First-principles data

Formula  Symmetry  experiment  Theory  Remark  Formation enthalpy [eV per atom]
cubic HfIrAuIn  F-43m  -  rSCAN  -  -0.50
rhombohedral BaIrGa$_2$  R-3m  -  revTPSS  doubtful: it includes the strain energy of another functional's geometry  -0.48
orthorhombic Ti$_3$V  Cmcm  -  BEEF-vdW  -  0.06
cubic In$_2$Ge$_2$S$_7$  Fd-3m  -  PBEsol  -  -0.19
orthorhombic Sc$_2$TaAsO$_8$  Cmmm  -  HSE06  -  -2.73
CuPtAl2  Pmmm  -  MACE-MPA-0 (machine-learned potential)  doubtful: it relaxed to a cell whose proportions differ from the given one's by over 8%  -0.59
orthorhombic InAuSb$_2$  Cmmm  -  r2SCAN  -  -0.06
cubic Cs$_3$NaS  Pm-3m  -  PET-MAD-S 1.6 (machine-learned potential)  -  -0.66
monoclinic PdB$_2$O$_4$  C2/c  -  HSE06  doubtful: it includes the strain energy of another functional's geometry  -1.82
hexagonal MgSi$_5$  P-6m2  -  r2SCAN+rVV10  -  0.58
trigonal Sr$_2$ZnAs$_2$  P3m1  -  PET-OMat-S (machine-learned potential)  -  -0.84
hexagonal CaAl$_2$Si$_2$  P6$_3$/mmc  -  HSE06  doubtful: it includes the strain energy of another functional's geometry  -0.29
orthorhombic Sc$_2$InYN$_4$  Cmmm  -  PET-OMAD-S+D3(BJ) (machine-learned potential)  -  -1.54
orthorhombic Hf$_6$Te$_3$Se  Amm2  -  LDA  doubtful: it includes the strain energy of another functional's geometry  -0.72
NbVNi2  Imma  -  LDA  doubtful: it includes the strain energy of another functional's geometry  -0.12
tetragonal VNi$_2$Si$_2$  P4/mbm  -  HSE06  doubtful: it includes the strain energy of another functional's geometry  -0.50
rhombohedral CsScSeTe  R3m  -  r2SCAN  -  -1.64
BaPt5  P6/mmm  -  r2SCAN+SOC  -  -0.53
tetragonal Al$_5$P$_2$As$_3$  I-4m2  -  vdW-DF2  -  -0.74
Sc3Bi2Se  Immm  -  PBEsol  -  -1.02
tetragonal ZrTiCu  P4/nmm  -  MACE-MPA-0 (machine-learned potential)  -  -0.11
rhombohedral In$_5$As$_4$Sb  R3m  -  LDA  -  -0.16
cubic Y$_3$HfO  Pm-3m  -  PBEsol  -  -1.10
cubic MgPtCuPb  F-43m  -  PBEsol  -  -0.18
tetragonal LaAu$_4$In$_2$  I4/mmm  -  PET-MAD-S 1.6 (machine-learned potential)  -  -0.53
tetragonal WO3  P4/ncc  WO3 (α): formation enthalpy -848 kJ/mol (298 K)  AM05  -  -2.26
rhombohedral InAl$_4$P$_2$As$_3$  R3m  -  r2SCAN  -  -0.59
rhombohedral CsNaLiSb  R3m  -  OFR2  -  -0.52
rhombohedral Sn$_2$SeS$_3$  R-3m  -  MACE-MPA-0 (machine-learned potential)  -  -0.38
tetragonal CoPtNi$_2$N  P4/mmm  -  r2SCAN  not the ground state; doubtful: the cell isn't fully relaxed  -0.01
tetragonal Cu$_3$ZnGa$_2$  P4/mmm  -  LDA  doubtful: it includes the strain energy of another functional's geometry  -0.05
monoclinic MoRu  P2$_1$/m  -  r2SCAN  -  0.16